| formula | symmetry | case | theory | remark | result | experiment |
|---|---|---|---|---|---|---|
| Ir2P | - | (111)-oriented slab, ≈10-Å-thick layer | DFT (PBE) | - | a-axis lattice constant 3.951 Å; average nearest-neighbor distance 2.394 Å; thickness excluding van der Waals radii 7.856 Å | - |
| TiW2 | P-3m1 | (11-20) facet, 11.1 Å thick film | DFT (PBE) | doubtful: it includes the strain energy of another functional's geometry | surface energy 2.68 J/m^2 | - |
| Zr | Fm-3m | (0 0 1) facet, 6.8 Å thick film | DFT (PBE) | - | surface energy 1.42 J/m^2 | Zr (α (hcp), P63/mmc): mean surface energy = 1.9 J/m² |
| AlSe | C2/m | 2D sheet, 4L | rev-vdW-DF2 | - | m_e* 0.39 m_0 | - |
| Ti4Nb3Al9 | P4/mmm | neutral missing Al atom (next to 8 Al and 4 Ti), 32-atom supercell | DFT (PBEsol) | doubtful: the average over energy may be far from the value at the Fermi level itself, and can even change the other way | DOS within ~0.4 eV of E_F 0.656 states/eV per atom | - |
| w-AlN | - | (10-10) facet, 10.8 Å thick film | rVV10 | - | E_vac − E_CBM 3.25 eV | AlN (P63mc): electron affinity = 1.9 eV |
| ordered Ba0.5Ca0.5SnO3 | Fm-3m | - | HSE06@PBE | - | calculated electronic band gap 2.55 eV | - |
| Ta3Ti | Fm-3m | (1 1 0) facet, 7.0 Å thick film | r2SCAN meta-GGA | - | surface energy 2.38 J/m^2 | - |
| Pb2TeO5 | C2/c | neutral missing O atom (site 2 of 3), supercell size: 32 atoms, reference: pure elements | SevenNet-0 (machine-learned potential) | - | formation energy E_f 1.69 eV | - |
| Sc2InN3 | I4/mmm | - | DFT (PBE) | - | a-axis lattice constant 3.230 Å; lattice constant c 13.82 Å | - |
| TiSnO4 | P21/c | - | DFT-LDA | doubtful: it includes the strain energy of another functional's geometry | formation energy -2.55 eV/atom | - |
| In4AsSb3 | R3m | neutral In vacancy (site 4 of 4), 32-atom cell, from the pure elements | DFT (PBEsol) | - | formation energy E_f 2.31 eV | - |